{"compound": "α-Al2O3", "system": "silicon-germanium pair (Si_{Al}–Ge_{Al}), charge +1, spin 1/2, about C1 symmetry, nucleus: O with 3 Al at 1.85 to 2.00 Å and 1 Ge at 1.87 Å, 1.87 Å from the atom with the most spin", "method": "DD-PBE0 on HSE06 geometries", "remark": "this charge is never the stable one; the sign means little, as η is near 1", "oxygen-17 quadrupole coupling constant (QCC) [MHz]": -3.02}
{"compound": "B1 MgO", "system": "titanium-sodium pair (Ti_{Mg}–Na_{Mg}), charge 0, spin 1/2, about Cs symmetry, nucleus: O with 1 Ti at 2.10 Å and 5 Mg at 2.12 to 2.13 Å, 2.1 Å from the atom with the most spin, mean of 2 alike", "method": "r2SCAN on HSE06 geometries", "oxygen-17 quadrupole coupling constant (QCC) [MHz]": 0.82, "net spin within the atom's Voronoi cell [electrons]": 0.029}